First-principles data

Compound & Space group & System & Functional & Remark & Result \\
\hline
wurtzite AlN & - & Ca–C defect pair ($\mathrm{Ca_{Al}}$–$\mathrm{C_{N}}$) & HSE06 & C_N–Ca_Al(+4) may not be converged & M$_{tot}$ (q = +4) 0 Bohr magnetons \\
Ir0.25Rh0.75Si & Pnma & random alloy & r²SCAN & - & mixing enthalpy -6.2 meV per atom; Ω (regular solution model) -0.066 eV per shared site; density 9.25 g/cm³; unit-cell volume increase over the Vegard value -0.1 % \\
Ni-Rh-Al compound NiRh$_{4}$Al$_{3}$ & P4/mmm & (101) surface plane, terminated by half a layer of Al, with 2 Rh beneath & r²SCAN & - & surface energy γ 2.64 J/m^2 \\
diamond-cubic C & - & $\mathrm{Ni_{i}}$ migration, q=0 & HSE06 & - & 3D migration barrier 0.48 eV \\
thulium nickel boride TmNiB$_{4}$ & Pbam & (100) surface plane, terminated by B (out of TmNiB$_{2}$), with B, TmNiB (out of TmNiB$_{2}$) and B beneath & r²SCAN & - & displacement of surface boron atoms away from the middle of the slab -0.43 Å \\
yttrium copper manganese telluride YCuMnTe$_{3}$ & Cmcm & - & r2SCAN+rVV10 & - & vertical distance between the top and bottom atoms of a layer 4.31 Å; single-layer strain on separation from the parent crystal 0.0 %; basal spacing of the crystal 7.25 Å; shortest interlayer contact 3.99 Å \\
CdSSeZn (11$\bar{2}$0) surface & P3m1 & CdSSeZn-terminated, with CdSSeZn beneath, from the bulk band edges & r²SCAN & - & EA 4.35 eV \\
Ge$_{x}$Cd$_{1-x}$Te (x = 0.933) & R3m & statistically disordered mixed crystal & r2SCAN+rVV10 & The semilocal gap was 0.08 eV narrower at other k-points than at the end members' valleys, so the gap is too wide by about that & mixing enthalpy 2.3 meV per atom; Ω (regular solution model) 0.073 eV per shared site; density 6.19 g/cm³; unit-cell volume increase over the Vegard value 0.1 % \\